When orthorhombic BaYCuTe₂S (space group Cmcm, No. 63) is calculated with DFT-HSE06, the calculated E_g is 1.30 eV.
We ran DFT-PBE on tetragonal Ag₂BiO₄ (space group I4₁/a, No. 88) and found that its calculated E_g is 0.00 eV.
We ran DFT-r2SCAN on ScCuAl (space group Cmcm) and found that its calculated E_g is 0.00 eV.
When tetragonal NaAcVO₄ (space group P4/nmm, No. 129) is calculated with DFT-r2SCAN, the calculated E_g is 0.78 eV.
When monoclinic Bi₃InO₅Te (space group Pc, No. 7) is calculated with DFT-HSE06, the calculated E_g is 0.59 eV.
When monoclinic CsCu₂IBr₂ (space group Pm, No. 6) is calculated with DFT-HSE06, the calculated E_g is 3.29 eV.
We ran r2SCAN+rVV10 on monoclinic Ca₂ThI₆ (space group P2₁/m, No. 11) and found that its calculated E_g is 0.47 eV.
When tetragonal HfW₇Os₂ (space group P4/mmm, No. 123) is calculated with DFT-r2SCAN, the calculated E_g is 0.00 eV.